Computed values

| formula | space group | theory | result |
|---|---|---|---|
| PbTi2HfO6 | P4/mmm | PBEsol | volume 11.4 Å³ per atom |
| ordered Ga0.5Al0.5N | R-3m, no. 166 | rev-vdW-DF2 | lowest optical phonon at the zone centre (negative if imaginary) 175.2 cm⁻¹ |